formula & space group & functional & modulus of rigidity (G) [GPa] & modulus of elasticity in tension [GPa] \\
\hline
Sc₂Au₃Ga₅ & Cmc2₁, #36 & r2SCAN & 41 & 110 \\